First-principles data

| Formula | Case | Method | Remark | Result |
|---|---|---|---|---|
| Cl-covered Si(001)-2×1 | reaction P(SiH3)3(g) + Cl* → P(SiH3)2* + SiH3Cl(g) (exchange with a surface group; the two bonds swap partners) at a surface Ge atom next to Ge, 2.36 nm² cell | transition-state theory on ωB97M-V//r2SCAN+rVV10 | not checked against measurements | common logarithm of the barrier-crossing frequency per free site, in s⁻¹, from the gas at 1 Torr and 400 °C -5.7; common logarithm of the barrier-crossing frequency per free site, in s⁻¹, from the gas at 1 Torr and 600 °C -4.6; common logarithm of the barrier-crossing frequency per free site, in s⁻¹, from the gas at 1 Torr and 800 °C -4.0; common logarithm of the barrier-crossing frequency per free site, in s⁻¹, from the gas at 1 Torr and 1000 °C -3.5; common logarithm of the rate constant in s⁻¹ for the adsorbed reactant to cross the barrier at 400 °C 3.0; common logarithm of the rate constant in s⁻¹ for the adsorbed reactant to cross the barrier at 600 °C 4.5 |
| α-cristobalite SiO2(101) surface with a coverage of 4.9 F/nm² | etch step (*O)2SiF2 + H2O(g) → (*O)SiF2(OH) + *OH (H2O breaking the Si-O back bond; once the site has reacted with 1 HF), 1.63 nm² cell | transition-state theory on r2SCAN+rVV10 | this method missed its lab check on barriers; a lower path may exist | log10 of the elementary-step rate per free surface site in s⁻¹ from the gas at p = 1 Torr and T = 25 °C -11.3; log10 of the elementary-step rate per free surface site in s⁻¹ from the gas at p = 1 Torr and T = 250 °C -5.6; log10 of the elementary-step rate per free surface site in s⁻¹ from the gas at p = 1 Torr and T = 600 °C -2.4; log10 of the rate constant in s⁻¹ for passage from the adsorbed state through the TS at 25 °C -6.4; log10 of the rate constant in s⁻¹ for passage from the adsorbed state through the TS at 250 °C 1.1; log10 of the rate constant in s⁻¹ for passage from the adsorbed state through the TS at 600 °C 5.1 |
| H/Si(111) at a coverage of one H on every top-layer Si atom | etch step (*Si)Si(OH)3 + HF(g) → *SiH + SiF(OH)3(g) (HF breaking the last Si-Si back bond), 1.15 nm² cell | transition-state theory on r2SCAN+rVV10 | this method missed its lab check on barriers | log10 of the elementary-step rate per free surface site in s⁻¹ from the gas at p = 1 Torr and T = 25 °C -13.7; log10 of the elementary-step rate per free surface site in s⁻¹ from the gas at p = 1 Torr and T = 250 °C -7.0; log10 of the elementary-step rate per free surface site in s⁻¹ from the gas at p = 1 Torr and T = 600 °C -3.4; log10 of the rate constant in s⁻¹ for passage from the adsorbed state through the TS at 25 °C -12.3; log10 of the rate constant in s⁻¹ for passage from the adsorbed state through the TS at 250 °C -1.9; log10 of the rate constant in s⁻¹ for passage from the adsorbed state through the TS at 600 °C 3.7 |
| Cl/Ge(100)-(2×1) with Cl-Ge-Ge-Cl dimers | etch step (*Ge)2(*GeCl)GeCl + MeOH(g) → (*Ge)2(*GeCl)Ge(OCH3) + HCl(g) (MeOH replacing Cl), 1.28 nm² cell | transition-state theory on RPBE//r2SCAN+rVV10 | r2SCAN+rVV10 missed its lab check on barriers; the products lie above the transition state; the saddle may be that of another motion | log10 of the elementary-step rate per free surface site in s⁻¹ from the gas at p = 1 Torr and T = 25 °C -15.8; log10 of the elementary-step rate per free surface site in s⁻¹ from the gas at p = 1 Torr and T = 250 °C -8.5; log10 of the elementary-step rate per free surface site in s⁻¹ from the gas at p = 1 Torr and T = 600 °C -4.5 |
| fluorinated (-111) facet of m-HfO2 carrying 18.3 F per square nanometre | ligand transfer F* + Hhfac → hfac* + HF, which hands hfac to a top Hf atom (originally bonded to 5 F and 3 O), 1.31 nm² cell | transition-state theory on r2SCAN+rVV10 | this method missed its lab check on barriers; the barrier may be largely the molecule's release from another site; the starting site has a lower form; the surface is metastable, as it has a lower form | log10 of the gas-surface reaction rate per open site in s⁻¹ at 1 Torr and 150 °C, gas phase as the initial state -5.7; log10 of the gas-surface reaction rate per open site in s⁻¹ at 1 Torr and 250 °C, gas phase as the initial state -4.8; log10 of the gas-surface reaction rate per open site in s⁻¹ at 1 Torr and 350 °C, gas phase as the initial state -4.2; lg(k/s⁻¹) at 150 °C, reactant already adsorbed -1.7; lg(k/s⁻¹) at 250 °C, reactant already adsorbed 1.1; lg(k/s⁻¹) at 350 °C, reactant already adsorbed 2.9 |
| otherwise H-covered 4H-SiC(000-1) with bilayer steps | reaction H2(g) + Cl* → H* + HCl(g) (exchange with a surface group; the two bonds swap partners) at a surface Si atom at a step's edge, a neighbouring Si bears H, 2.62 nm² cell | transition-state theory on ωB97M-V//r2SCAN+rVV10 with a CCSD(T) cluster correction | not checked against measurements | common logarithm of the barrier-crossing frequency per free site, in s⁻¹, from the gas at 1 Torr and 1100 °C -5.3; common logarithm of the barrier-crossing frequency per free site, in s⁻¹, from the gas at 1 Torr and 1350 °C -3.7; common logarithm of the barrier-crossing frequency per free site, in s⁻¹, from the gas at 1 Torr and 1600 °C -2.4 |